Calculated properties

| Crystal | Space group | Case | Functional | Remark | Result |
|---|---|---|---|---|---|
| MgBi2F12 | P-1 | 2D form, thickness 1 layer | rVV10 | - | ΔHf -2.23 eV atom⁻¹ |
| Hf2NbC3 | P-3m1 | (10-10) surface plane, 5.6 Å thin film | r2SCAN | - | electron work function 3.63 eV |
| KNa2Au3P2 | R-3m | - | LDA | - | mean atomic volume 21.7 Å3/atom |
| Ir3Ni | Pmmm | - | r2SCAN | - | a 2.696 angstrom; b-axis length 3.736 angstrom; length of lattice vector c 5.310 angstrom |
| RhPtGe | F-43m | neutral Rh-on-Ge antisite, 24-atom cell | r2SCAN+rVV10+SOC | - | near-Fermi-level density of states (DOS, window half-width ≈ 0.4 eV) 0.535 states/eV per atom |
| BaRh3Ge2 | P6/mmm | point defect Al_Ge, 1 in every 12 substituted | PBEsol | - | near-Fermi-level density of states (DOS, window half-width ≈ 0.4 eV) 0.378 states/eV per atom |
| W3Mo3Al2 | R32 | - | rev-vdW-DF2 | - | near-Fermi-level density of states (DOS, window half-width ≈ 0.4 eV) 0.409 states/eV per atom |
| NaTCM | P-1 | point defect B_C (site 2 of 4), 3.12% B doping | r2SCAN+D4 | doubtful: the cell isn't fully relaxed | cell spin magnetic moment 1 μB; largest atomic spin magnetic moment 0.239 μB |